Calculated properties

LDA gives Cu4Cd2TiSnSe4Te4 (Amm2) (remark: doubtful: it includes the strain energy of another functional's geometry) a mixing enthalpy with respect to Fmm2 Cu2CdSnSe2Te2 and Fmm2 Cu2CdTiSe2Te2 of 1.554 meV/atom.